Computed values

According to PBEsol ΔSCF on r2SCAN geometries, C on O's site next to Ga on Hf's site in HfZrO4 (space group Pc) (polar orthorhombic phase, Hf and Zr in alternate (001) planes, charge +3, on the O site with 2 Zr at 2.04 to 2.16 Å and 1 Hf at 2.13 Å, atom: O with 1 C at 1.43 Å, 1 Zr at 2.14 Å and 1 Hf at 2.26 Å, 1.4 Å from the defect) (remark: such values missed their lab check) has a core-level O 1s binding-energy shift (relative to the same site in the perfect crystal) of 1.68 eV and a core-level O 1s binding-energy shift (relative to the mean over O's sites in the perfect crystal) of 1.90 eV.
At the r2SCAN ΔSCF level, a random atom in amorphous In-Ga-Zn oxide (In:Ga:Zn = 2:3:1) (defect-free) (remark: not checked against measurements; a learned potential made the glass) shows a core-level O 1s binding-energy shift (relative to its element's mean in the defect-free film, mean over the 4 sites where it's bonded to 3 Ga) of 0.66 eV, a core-level O 1s binding-energy shift (relative to its element's mean in the defect-free film, mean over the 9 sites where it's bonded to 2 In and 1 Ga) of -0.26 eV, a core-level O 1s binding-energy shift (relative to its element's mean in the defect-free film, mean over the 3 sites where it's bonded to 2 In and 2 Ga) of 0.51 eV, a core-level O 1s binding-energy shift (relative to its element's mean in the defect-free film, mean over the 6 sites where it's bonded to 2 In, 1 Ga and 1 Zn) of -0.36 eV, a core-level O 1s binding-energy shift (relative to its element's mean in the defect-free film, mean over the 13 sites where it's bonded to 1 In and 2 Ga) of 0.01 eV and a core-level O 1s binding-energy shift (relative to its element's mean in the defect-free film, mean over the 4 sites where it's bonded to 1 In, 2 Ga and 1 Zn) of 0.32 eV.